Computed values

With rev-vdW-DF2//r²SCAN+rVV10, we obtain for the reaction O-H* + AlMe3 → O-AlMe2* + CH4 (first ligand exchange) on GaN(0001), with OH on three in four of the top Ga atoms and H2O on the rest (1.05 nm² cell) (remark: r2SCAN+rVV10 missed its lab check on barriers; other bonds change too; the polar slab has an unscreened field) a forward reaction barrier from the adsorbed state of 0.35 eV.
Calculations on the reaction SnH4(g) → SnH3* + H* (dissociative adsorption) at two top atoms that face each other across a trough (bare Si and bare Si) on otherwise H-terminated Si(110) (1.25 nm² cell) with r²SCAN+rVV10 (remark: this method missed its lab check on barriers; no saddle was found) yield an Ea from the start of the path of 0.00 eV.
With HSE06-D3(BJ)//r²SCAN+rVV10 with a ωB97M-V cluster correction, we obtain for the reaction O-SiCl3* + H2O2 → O-SiCl2(OOH)* + HCl (co-reactant's ligand exchange; following O-H* + SiCl4 → O-SiCl3* + HCl; the grafted Si is bonded to one O of the surface) on α-cristobalite SiO₂(101) at a hydroxyl coverage of 4.9 nm⁻² (one OH per silanol Si) (1.63 nm² cell) (remark: r2SCAN+rVV10 missed its lab check on barriers) a barrier height ΔE‡ referenced to the adsorbed reactant state of 1.03 eV, a relative energy of the TS (separated reactants = 0) of 0.43 eV and a reverse activation energy relative to the adsorbed products of 0.91 eV.
With rev-vdW-DF2//r²SCAN+rVV10, we obtain for the reaction H2 → H* + H* (dissociative adsorption) on bare Ag(111) (1.15 nm² cell) (remark: r2SCAN+rVV10 missed its lab check on barriers) a forward reaction barrier from the adsorbed state of 1.19 eV, a saddle-point energy relative to the separated reactants of 1.17 eV, an activation energy for the back reaction of 0.47 eV and an overall reaction barrier, maximum energy rise from any state to a subsequent state of 1.19 eV.